HSE06 hybrid DFT run on LiGaTe2 (lithium gallium telluride) (space group P-4m2) finished: calculated band gap = 1.5 eV [experimental value: LiGaTe2 (chalcopyrite, I-42d): band gap 2.31 eV]
r2SCAN+D4 run on AlTa9Se19 (aluminum tantalum selenide) (space group Cm) finished: calculated band gap = 0.0 eV